Li3C (C2/m); r²SCAN; magnetic moment 0.00 Bohr magnetons per atom